First-principles data

DFT-PBEsol run on cubic Ca3ZnF8 (Pm-3m) (remark: doubtful: the cell and its end members may not have kept one structure) finished: energy relative to the composition-weighted average of CaF2 and ZnF2 in their Fm-3m forms = 27.68 meV per atom
revPBE run on cubic CaZn3F8 (Pm-3m) (remark: doubtful: the cell and its end members may not have kept one structure) finished: energy relative to the composition-weighted average of CaF2 and ZnF2 in their Fm-3m forms = 13.97 meV per atom